Computed values

* AuMn2C [R-3m, #166], Li-on-Au substitution, Li doping level: 25%: hybrid DFT (HSE06) density of states within about 0.4 eV of the Fermi level 0.289 states/eV per atom, spin polarisation near the Fermi level -5.22 %, net spin moment of the cell 27.04 μB, largest spin moment on one atom 3.537 μB
* BiSnSc4N2 (11-20) [P-6m2, #187], film thickness 6.6 Å: DFT-LDA work function 3.51 eV